Calculated properties

We ran r2SCAN molecular dynamics on the N recoil in Si2N2O (sinoite structure, axes c < b < a, bonded to 3 Si, 200-atom cell at 0 K, kicked about 3° off [-100], 76° from pointing at a bonded neighbour, on a line that passes 0.2 Å from the N atom 3.9 Å ahead) (remark: this method missed its lab check in oxides; from the kinematics of one head-on collision with a free atom) and found that its minimum incident H ion energy to transfer the threshold displacement energy (any surviving defect) is 71.9 eV, its minimum incident He ion energy to transfer the threshold displacement energy (any surviving defect) is 26.0 eV, its minimum incident B ion energy to transfer the threshold displacement energy (any surviving defect) is 18.3 eV, its minimum incident F ion energy to transfer the threshold displacement energy (any surviving defect) is 18.4 eV, its minimum incident Ar ion energy to transfer the threshold displacement energy (any surviving defect) is 23.4 eV and its minimum incident As ion energy to transfer the threshold displacement energy (any surviving defect) is 33.9 eV.